- Be(0001)–B-terminated NbB2(0001) interface: r²SCAN+rVV10 work of separation 3.00 J/m², work of adhesion (at most twice the metal's surface energy) 3.00 J/m², contact angle 60 degrees, spacing 1.64 Å